Simulation summary

1. one additional Co atom in a densified amorphous SiO2 network, net charge -1, mean of per-cell minimum-energy sites: r²SCAN (remark: this method missed its lab check; the glass is a bond-switching model) d_min(Co–X), X = any neighbouring atom 1.90 Å
2. interstitial Co in amorphous Ta3N5, net charge +2, mean of per-cell minimum-energy sites: r²SCAN (remark: this method missed its lab check; a learned potential made the glass) d_min(Co–X), X = any neighbouring atom 2.01 Å